HSE06 on r²SCAN+rVV10 geometries predicts that antipolar orthorhombic (Pbca) HfO2 with S on 1.56% of the anion sites (Hf<sub>32</sub>O<sub>63</sub>S periodic cell, no epitaxial constraint, relaxed lattice) (remark: not checked against measurements) has a relative energy (polar Pca2_1 phase = 0) of -15.9 meV per formula unit.
DFT (r2SCAN) gives Tm-doped monoclinic Hf<sub>0.5</sub>Zr<sub>0.5</sub>O<sub>2</sub> (P21/c) with Tm on 18.8% of cation sites and charge-compensating vacancies on 4.69% of O sites (stress-free, Hf<sub>13</sub>Zr<sub>13</sub>Tm<sub>6</sub>O<sub>61</sub> SQS supercell, one configuration) (remark: not checked against measurements; the polar phase is strongly distorted) a relative energy (polar Pca2_1 phase = 0) of -27.1 meV per formula unit.
DFT (r2SCAN) predicts that tetragonal P42/nmc Hf<sub>0.75</sub>Zr<sub>0.25</sub>O<sub>2</sub> with Sr substituting 6.25% of the cation sites and charge-compensating vacancies on 3.12% of the O sites (stress-free, Hf<sub>23</sub>Zr<sub>7</sub>Sr<sub>2</sub>O<sub>62</sub> SQS supercell, one configuration) (remark: the same calculation in r2SCAN+rVV10 missed its lab check; the tetragonal cell is distorted, and is tetragonal only on average) has a relative energy (polar Pca2_1 phase = 0) of -15.0 meV per formula unit.
HSE06 on r²SCAN+rVV10 geometries gives non-polar orthorhombic (Pbcn) HfO2 with Si on 3.12% of the cation sites and Sn on 3.12% of the cation sites (stress-free, one quasi-random Hf30SiSnO64 cell) (remark: not checked against measurements) a relative energy (polar Pca2_1 phase = 0) of -28.2 meV per formula unit.
HSE06 on r²SCAN+rVV10 geometries predicts that tetragonal (P42/nmc) HfO<sub>2</sub> with La on 12.5% of the cation sites and charge-compensating vacancies on 3.12% of the O sites, the dopants clustered on neighbouring sites (Hf<sub>28</sub>La<sub>4</sub>O<sub>62</sub> periodic cell, no epitaxial constraint, relaxed lattice) (remark: the same calculation in r2SCAN+rVV10 missed its lab check; the polar phase is strongly distorted; the tetragonal cell is distorted, and is tetragonal only on average) has a relative energy (polar Pca2_1 phase = 0) of -15.6 meV per formula unit.
HSE06 on r²SCAN+rVV10 geometries gives Y/W co-doped orthorhombic Pbcn Hf<sub>0.5</sub>Zr<sub>0.5</sub>O<sub>2</sub> with 6.25% Y and 3.12% W on the cation sites (stress-free, Zr<sub>15</sub>Hf<sub>14</sub>Y<sub>2</sub>WO<sub>64</sub> SQS supercell, one configuration) (remark: not checked against measurements) a relative energy (polar Pca2_1 phase = 0) of 16.2 meV per formula unit.
DFT (r2SCAN) predicts that P42/nmc tetragonal HfO<sub>2</sub> containing 3.12% strontium and 6.25% tantalum on the metal sites (stress-free, Hf<sub>29</sub>Ta<sub>2</sub>SrO<sub>64</sub> SQS supercell, one configuration) (remark: the same calculation in r2SCAN+rVV10 missed its lab check; the tetragonal cell is distorted, and is tetragonal only on average) has a relative energy (polar Pca2_1 phase = 0) of 48.7 meV per formula unit.
HSE06 on r²SCAN+rVV10 geometries gives the tetragonal P42/nmc phase of ZrO<sub>2</sub> with Y (3.12% of cation sites) and Gd (3.12% of cation sites), charge-balanced by vacancies on 1.56% of the O sublattice (stress-free, Zr<sub>30</sub>YGdO<sub>63</sub> SQS supercell, one configuration) (remark: the same calculation in r2SCAN+rVV10 missed its lab check) a relative energy (polar Pca2_1 phase = 0) of 4.9 meV per formula unit.
DFT (r2SCAN) predicts that La-doped monoclinic Hf<sub>0.25</sub>Zr<sub>0.75</sub>O<sub>2</sub> (P21/c) with La on 12.5% of cation sites and charge-compensating vacancies on 3.12% of O sites (stress-free, Zr<sub>21</sub>Hf<sub>7</sub>La<sub>4</sub>O<sub>62</sub> SQS supercell, one configuration) (remark: not checked against measurements; the polar phase is strongly distorted) has a relative energy (polar Pca2_1 phase = 0) of -10.6 meV per formula unit.
DFT (r2SCAN) predicts that Hf<sub>0.75</sub>Zr<sub>0.25</sub>O<sub>2</sub> + 12.5 at.% Gd (cation basis), orthorhombic Pbca, antipolar, with 3.12% of O sites empty to balance the dopant charge (stress-free, Hf<sub>21</sub>Zr<sub>7</sub>Gd<sub>4</sub>O<sub>62</sub> SQS supercell, one configuration) (remark: not checked against measurements) has a relative energy (polar Pca2_1 phase = 0) of -0.4 meV per formula unit.
DFT (r2SCAN) predicts that Sc/Mo co-doped orthorhombic Pbcn HfO<sub>2</sub> with 12.5% Sc and 6.25% Mo on the cation sites (stress-free, Hf<sub>26</sub>Sc<sub>4</sub>Mo<sub>2</sub>O<sub>64</sub> SQS supercell, one configuration) (remark: not checked against measurements) has a relative energy (polar Pca2_1 phase = 0) of -5.6 meV per formula unit.
DFT (r2SCAN) gives Sc-doped monoclinic Hf<sub>0.75</sub>Zr<sub>0.25</sub>O<sub>2</sub> (P21/c) with Sc on 6.25% of cation sites and charge-compensating vacancies on 1.56% of O sites (stress-free, Hf<sub>23</sub>Zr<sub>7</sub>Sc<sub>2</sub>O<sub>63</sub> SQS supercell, one configuration) (remark: not checked against measurements) a relative energy (polar Pca2_1 phase = 0) of -58.3 meV per formula unit.
HSE06 on r²SCAN+rVV10 geometries gives HfO<sub>2</sub> + 6.25 at.% Tb (cation basis), orthorhombic Pbca, antipolar, with 1.56% of O sites empty to balance the dopant charge (stress-free, Hf<sub>30</sub>Tb<sub>2</sub>O<sub>63</sub> SQS supercell, one configuration) (remark: not checked against measurements) a relative energy (polar Pca2_1 phase = 0) of -10.0 meV per formula unit.
HSE06 on r²SCAN+rVV10 geometries predicts that non-polar orthorhombic (Pbcn) HfO2 with S on 3.12% of the anion sites (Hf<sub>32</sub>O<sub>62</sub>S<sub>2</sub> periodic cell, no epitaxial constraint, relaxed lattice) (remark: not checked against measurements) has a relative energy (polar Pca2_1 phase = 0) of -37.6 meV per formula unit.
DFT-LDA predicts that tetragonal P42/nmc ZrO<sub>2</sub> co-doped with V on 3.12% of cation sites and N on 1.56% of anion sites (stress-free, Zr<sub>31</sub>VO<sub>63</sub>N SQS supercell, one configuration) (remark: the same calculation in r2SCAN+rVV10 missed its lab check) has a relative energy (polar Pca2_1 phase = 0) of -1.0 meV per formula unit.
DFT (PBEsol) gives the tetragonal P42/nmc phase of HfO<sub>2</sub> with Al (12.5% of cation sites) and Si (6.25% of cation sites), charge-balanced by vacancies on 3.12% of the O sublattice (stress-free, Hf<sub>26</sub>Al<sub>4</sub>Si<sub>2</sub>O<sub>62</sub> SQS supercell, one configuration) (remark: the same calculation in r2SCAN+rVV10 missed its lab check; the tetragonal cell is distorted, and is tetragonal only on average) a relative energy (polar Pca2_1 phase = 0) of -76.3 meV per formula unit.
HSE06 on r²SCAN+rVV10 geometries predicts that gallium and vanadium co-doped Hf<sub>0.5</sub>Zr<sub>0.5</sub>O<sub>2</sub>, monoclinic P21/c polymorph, 9.38% and 9.38% of cation sites respectively (stress-free, Hf<sub>13</sub>Zr<sub>13</sub>Ga<sub>3</sub>V<sub>3</sub>O<sub>64</sub> SQS supercell, one configuration) (remark: not checked against measurements) has a relative energy (polar Pca2_1 phase = 0) of -57.3 meV per formula unit.
DFT (PBEsol) predicts that monoclinic HfO<sub>2</sub> (space group P21/c) in which yttrium substitutes for 12.5% of the cations, filling one by one consecutive cation layers normal to b of the polar phase, and 3.12% of the oxygen sites are left empty to compensate (Hf<sub>28</sub>Y<sub>4</sub>O<sub>62</sub> periodic cell, no epitaxial constraint, relaxed lattice) (remark: not checked against measurements) has a relative energy (polar Pca2_1 phase = 0) of -27.8 meV per formula unit.
DFT (r2SCAN) predicts that tetragonal (P42/nmc) HfO2 with Ag on 6.25% of the cation sites and compensating vacancies on 4.69% of the O sites (stress-free, one quasi-random Hf30Ag2O61 cell) (remark: the same calculation in r2SCAN+rVV10 missed its lab check; the tetragonal cell is distorted, and is tetragonal only on average) has a relative energy (polar Pca2_1 phase = 0) of -15.3 meV per formula unit.
DFT (PBEsol) predicts that antipolar orthorhombic (Pbca) Hf0.75Zr0.25O2 with Ge on 6.25% of the cation sites (stress-free, one quasi-random Hf23Zr7Ge2O64 cell) (remark: not checked against measurements) has a relative energy (polar Pca2_1 phase = 0) of 5.2 meV per formula unit.
HSE06 on r²SCAN+rVV10 geometries predicts that Ti-doped Pbcn Hf<sub>0.75</sub>Zr<sub>0.25</sub>O<sub>2</sub> (6.25 cat.% Ti) (stress-free, Hf<sub>23</sub>Zr<sub>7</sub>Ti<sub>2</sub>O<sub>64</sub> SQS supercell, one configuration) (remark: not checked against measurements) has a relative energy (polar Pca2_1 phase = 0) of -15.7 meV per formula unit.
DFT (PBEsol) gives magnesium and molybdenum co-doped HfO<sub>2</sub>, monoclinic P21/c polymorph, 6.25% and 6.25% of cation sites respectively (stress-free, Hf<sub>28</sub>Mg<sub>2</sub>Mo<sub>2</sub>O<sub>64</sub> SQS supercell, one configuration) (remark: not checked against measurements) a relative energy (polar Pca2_1 phase = 0) of -52.5 meV per formula unit.
DFT (PBEsol) predicts that P42/nmc tetragonal HfO<sub>2</sub> containing 3.12% lanthanum and 3.12% phosphorus on the metal sites (stress-free, Hf<sub>30</sub>LaPO<sub>64</sub> SQS supercell, one configuration) (remark: the same calculation in r2SCAN+rVV10 missed its lab check; the tetragonal cell is distorted, and is tetragonal only on average) has a relative energy (polar Pca2_1 phase = 0) of -13.3 meV per formula unit.
DFT-LDA gives antipolar orthorhombic (Pbca) Hf0.5Zr0.5O2 with Ge on 3.12% of the cation sites and Ti on 3.12% of the cation sites (stress-free, one quasi-random Hf15Zr15GeTiO64 cell) (remark: not checked against measurements) a relative energy (polar Pca2_1 phase = 0) of -7.3 meV per formula unit.
DFT-LDA gives Ge-doped Pbcn Hf<sub>0.75</sub>Zr<sub>0.25</sub>O<sub>2</sub> (3.12 cat.% Ge) (stress-free, Hf<sub>23</sub>Zr<sub>8</sub>GeO<sub>64</sub> SQS supercell, one configuration) (remark: not checked against measurements) a relative energy (polar Pca2_1 phase = 0) of 110.5 meV per formula unit.
DFT-LDA predicts that scandium and molybdenum co-doped Hf<sub>0.5</sub>Zr<sub>0.5</sub>O<sub>2</sub>, monoclinic P21/c polymorph, 12.5% and 6.25% of cation sites respectively (stress-free, Hf<sub>13</sub>Zr<sub>13</sub>Sc<sub>4</sub>Mo<sub>2</sub>O<sub>64</sub> SQS supercell, one configuration) (remark: not checked against measurements) has a relative energy (polar Pca2_1 phase = 0) of -50.5 meV per formula unit.
r²SCAN+rVV10 predicts that tetragonal P42/nmc Hf<sub>0.5</sub>Zr<sub>0.5</sub>O<sub>2</sub> with Li substituting 6.25% of the cation sites and charge-compensating vacancies on 4.69% of the O sites (stress-free, Hf<sub>15</sub>Zr<sub>15</sub>Li<sub>2</sub>O<sub>61</sub> SQS supercell, one configuration) (remark: this method missed its lab check; the polar phase is strongly distorted; the tetragonal cell is distorted, and is tetragonal only on average; nearer to cubic than to tetragonal) has a relative energy (polar Pca2_1 phase = 0) of -29.2 meV per formula unit.
DFT-LDA gives Y/W co-doped orthorhombic Pbcn HfO<sub>2</sub> with 6.25% Y and 3.12% W on the cation sites (stress-free, Hf<sub>29</sub>Y<sub>2</sub>WO<sub>64</sub> SQS supercell, one configuration) (remark: not checked against measurements) a relative energy (polar Pca2_1 phase = 0) of 119.1 meV per formula unit.
DFT-LDA predicts that tetragonal (P42/nmc) ZrO2 with Eu on 6.25% of the cation sites and compensating vacancies on 1.56% of the O sites (stress-free, one quasi-random Zr30Eu2O63 cell) (remark: the same calculation in r2SCAN+rVV10 missed its lab check) has a relative energy (polar Pca2_1 phase = 0) of -22.3 meV per formula unit.
r²SCAN+rVV10 predicts that Ba-doped monoclinic Hf<sub>0.25</sub>Zr<sub>0.75</sub>O<sub>2</sub> (P21/c) with Ba on 3.12% of cation sites and charge-compensating vacancies on 1.56% of O sites (stress-free, Zr<sub>24</sub>Hf<sub>7</sub>BaO<sub>63</sub> SQS supercell, one configuration) (remark: not checked against measurements) has a relative energy (polar Pca2_1 phase = 0) of -21.7 meV per formula unit.
DFT (r2SCAN) gives aluminum and scandium co-doped monoclinic Hf<sub>0.5</sub>Zr<sub>0.5</sub>O<sub>2</sub> (P21/c) on 3.12% and 3.12% of cation sites respectively, with 1.56% of O sites vacant for charge compensation (stress-free, Hf<sub>15</sub>Zr<sub>15</sub>AlScO<sub>63</sub> SQS supercell, one configuration) (remark: not checked against measurements) a relative energy (polar Pca2_1 phase = 0) of -52.0 meV per formula unit.
DFT (r2SCAN) predicts that charge-compensated Ba-doped Hf<sub>0.75</sub>Zr<sub>0.25</sub>O<sub>2</sub>, space group Pbcn (No. 60), 3.12% cation-site doping, 1.56% of O sites vacant (stress-free, Hf<sub>23</sub>Zr<sub>8</sub>BaO<sub>63</sub> SQS supercell, one configuration) (remark: not checked against measurements) has a relative energy (polar Pca2_1 phase = 0) of 38.5 meV per formula unit.